{"compound": "rocksalt magnesia", "system": "B_Mg-F_O complex, charge +2, Cs symmetry, local vibrational mode: the 3rd highest of 4, mostly of atoms other than the defect's B and F", "method": "r2SCAN meta-GGA", "remark": "its lab check passed, but had no case like this", "ν_harm [cm-1]": 864, "harmonic local-mode frequency with boron-10 substituted for the defect's boron-11 atom [cm-1]": 866}
{"compound": "reaction H2* → 2 H* on Ru(10-15) precovered with 1.8 chd per nm²", "system": "1.69 nm² cell, chd: 1,3-cyclohexadiene", "method": "rev-vdW-DF2", "remark": "not checked against measurements; an adsorbed state may be short-lived; it may split as it lands", "reaction energy E_rxn, non-interacting separate adsorbates [eV]": -0.73}
{"compound": "amorphous In-Ga mixed oxide with a molar In-to-Ga ratio of 1:5", "system": "O atom (bonded to 3 Ga; 2.76 Å from the defect) at an O vacancy holding one H (charge -1; as H on metal; the missing O was bonded to 3 Ga; nearest metals Ga at 2.0 Å, Ga at 2.2 Å, Ga at 2.2 Å, Ga at 3.4 Å and In at 3.5 Å)", "method": "HSE06 on r2SCAN geometries", "remark": "such values missed their lab check; a learned potential made the glass; it may ionize in a larger cell; metals trap two of the electrons, and in HSE06 such forms are almost never as stable as charge +1", "electric quadrupole coupling constant C_Q of the O-17 nucleus [MHz]": 4.87}
{"compound": "hydroxylated monoclinic HfO2(001), with 7.6 bridging OH per nm², then modified (OH replaced by Br: 0.9 per nm²)", "system": "recoil ejection of Br from the surface, kick along the outward normal to the Br atom, which has 1 Br-Hf bond to the surface and is outermost, 1.06 nm² cell at 0 K", "method": "r2SCAN+rVV10 on r2SCAN geometries", "remark": "not checked against measurements", "energy cost of removing a neutral bromine atom with all atomic positions fixed [eV]": 5.34}
{"compound": "MFM capacitor at V = 0 (film: Pca21 HfO2 (001), both electrodes: Mo (110))", "system": "8 cation planes thick, bcc Mo strained to fit the film, abrupt single-domain model, polarization counted from cubic fluorite, polarized from bottom to top, with one O moved from the film's outermost layer into the electrode at the bottom interface, one per 79 Å², neutral cell, planes counted from the interface that the polarization points away from", "method": "r2SCAN+rVV10", "remark": "not checked against measurements", "out-of-plane polar cation–anion displacement in cation layer 2 [Å]": 0.29, "out-of-plane polar cation–anion displacement in cation layer 3 [Å]": 0.30, "out-of-plane polar cation–anion displacement in cation layer 4 [Å]": 0.31, "out-of-plane polar cation–anion displacement in cation layer 5 [Å]": 0.31, "out-of-plane polar cation–anion displacement in cation layer 6 [Å]": 0.31, "out-of-plane polar cation–anion displacement in cation layer 7 [Å]": 0.32}
{"compound": "IGZO", "space_group": "P2/m, monoclinic", "system": "Al_Zn-V_Zn complex, with its cations ordered, net spin 1 μB at charge +2 and 0 μB at charge +1", "method": "DD-r2SCAN + one-dimensional multiphonon theory with HSE06 coupling", "remark": "one charge is never the lowest (negative U); from an extrapolated curve; such values missed their lab check badly, and real capture can be far faster", "direct multiphonon-emission cross section for valence-band hole capture at 300 K, q = +1 [cm²]": 2e-18}
{"compound": "Si3N4/GaN stack with interfaces on the polar GaN faces", "system": "N atom (bonded to 3 Si at 1.71 to 1.78 Å; 4.8 Å from the defect's centre; 5.3 Å into the amorphous Si3N4 from the interface at the N face (000-1) of GaN) at an N vacancy (charge 0; spin moment 1 μB; 5.1 Å into the amorphous Si3N4 from the interface at the Ga face (0001) of GaN) in a stack", "method": "HSE06 hybrid DFT", "remark": "one small model of the interface; includes a wider rearrangement of the stack; atoms move off their sites; a lower structure may be missing", "ground-state IAO charge of N [e]": -1.12}
{"compound": "α-cristobalite SiO2(101) surface with a single-silanol density of 4.9 nm⁻²", "system": "reaction O-SiHMe2* + O3 → O-SiHMe(OOOMe)* (oxidant's insertion; following O-H* + SiH2Me2 → O-SiHMe2* + H2; the grafted Si is bonded to one O of the surface), 1.63 nm² cell", "method": "transition-state theory on ωB97M-V//r2SCAN+rVV10", "remark": "not checked against measurements; a lower path may exist; a spin crossing wasn't calculated; one determinant describes ozone poorly; other bonds change too", "common logarithm of the rate constant in s⁻¹ for the adsorbed reactant to cross the barrier at 300 °C": 0.7, "common logarithm of the rate constant in s⁻¹ for the adsorbed reactant to cross the barrier at 400 °C": 2.3}
{"compound": "amorphous In-Ga mixed oxide with a molar In-to-Ga ratio of 2:1", "system": "O atom (neighbours Ga at 1.88 Å (which has 5 O), In at 2.07 Å (5 O), In at 2.22 Å (6 O); 3.53 Å from the defect) at an O vacancy (charge +2; the missing O was bonded to 2 In and 1 Ga; nearest metals Ga at 2.6 Å, In at 2.6 Å, In at 2.8 Å, In at 3.2 Å and In at 3.4 Å)", "method": "r2SCAN ΔSCF", "remark": "not checked against measurements; a learned potential made the glass; includes a lasting rearrangement of the glass; without the cell's charged background, about 0.2 eV higher per unit of positive charge", "O 1s chemical shift in binding energy, referenced to the average of all O sites in the defect-free film [eV]": -0.21}
{"compound": "amorphous Al2O3 on amorphous InGa3Zn2O8", "system": "O atom (bonded to 3 Al at 1.77 to 1.86 Å; 3.3 Å from the defect's centre; 2.4 Å into the amorphous Al2O3 from the interface) at an O vacancy with added 2 H (charge +2; 0.9 Å into the amorphous InGa3Zn2O8 from the interface) in a stack", "method": "r2SCAN ΔSCF on HSE06 geometries", "remark": "atoms' shifts narrowly missed their lab check; one small model of the interface; includes a wider rearrangement of the stack", "O 1s binding energy shift relative to the average inside the defect-free amorphous Al2O3 [eV]": 1.33}
{"compound": "amorphous In-Zn mixed oxide with a molar In-to-Zn ratio of 5:1", "system": "O atom (neighbours In at 2.10 Å (which has 5 O), Zn at 2.10 Å (4 O), In at 2.11 Å (6 O), In at 2.40 Å (6 O); 3.01 Å from the defect) at an O vacancy holding one H (charge +1; as H on metal; the missing O was bonded to 4 In; nearest metals In at 2.0 Å, In at 2.4 Å, In at 2.5 Å, In at 2.7 Å and Zn at 3.1 Å)", "method": "HSE06 on r2SCAN geometries", "remark": "such values missed their lab check; a learned potential made the glass", "electric quadrupole coupling constant C_Q of the O-17 nucleus [MHz]": 5.03, "EFG asymmetry parameter η": 0.13}
{"compound": "clean Pt(111)", "system": "ordered monolayer of the thiol C6H5F9S (R-SH → RS* + ½ H2, R = 1H,1H,2H,2H-perfluorohexyl), 3.75 molecules per nm², 1 per cell", "method": "r2SCAN+rVV10 on rev-vdW-DF2 geometries", "remark": "not checked against measurements", "ΔE_rxn per molecule (vs uncoated surface + gas, negative if favourable) [eV]": -2.33, "work function of the bare surface [eV]": 5.82}
{"compound": "a single Al adatom on bare rutile TiO2(110)", "method": "rev-vdW-DF2", "remark": "the same calculation in r2SCAN+rVV10 missed its lab check on barriers; the adatom is metastable, as it's lower once it enters or rearranges the surface; depends on the slab's thickness", "activation energy for adatom hopping along the easiest direction [eV]": 0.440, "adatom migration barrier for hopping in the second most favorable direction [eV]": 1.802}
{"compound": "Zn2SnO4 (P4122) with Ta on 6.25% of the Sn sites (7.7×10²⁰ cm⁻³)", "system": "periodic array of neutral dopants, at the undoped r2SCAN lattice, no spin-orbit coupling", "method": "r2SCAN meta-GGA", "remark": "the same calculation in HSE06 missed its lab check", "absorption-edge blueshift of the pristine host in the rigid-band approximation (RBA) at equivalent electron doping [eV]": 0.963, "rigid-band electron optical effective mass of the undoped host at equal carrier density [m_e]": 0.399, "unscreened plasma frequency ħω_p (rigid-band model of the undoped host, same electron density) [eV]": 1.63}
{"compound": "bare β-Si3N4(0001)", "system": "reaction Ti(NMe2)3* → Ti(NMe2)2* + NMe2* (further dissociation; following Ti(NMe2)4 → Ti(NMe2)3* + NMe2*; the grafted Ti is bonded to three N of the surface), 1.50 nm² cell", "method": "RPBE//r2SCAN+rVV10", "remark": "not checked against measurements; the initial surface has a lower form", "E_rxn [eV]": -0.90}
{"compound": "aqueous acid attack by H3O⁺ on cluster-modeled low-k organosilicate (Si(CH3)(OH)2-CH3) with hydrolytic Si-C bond rupture", "system": "3 further explicit waters, etchant at 1 mol/L, dissociative path", "method": "LC-ωPBE-D3(BJ)/SMD//B3LYP-D4", "remark": "this method missed its lab check; probably too high, as the hydronium must stay beside the bond", "Gibbs free energy barrier at 25 °C (largest rise from the reactants or any preceding minimum) [kJ/mol]": 165.0, "per-bond log10 TST rate (rate in s⁻¹) for 1 M etchant at T = 25 °C": -16.1}